First-principles data

## Cr2Si2TeS5, 2D form
DFT-PBE results
remark: not the ground state; doubtful: the cell and its end members may not have kept one structure
ΔE_mix vs. isostructural 2D CrSiTe3 and 2D CrSiS3: 15.08 meV/atom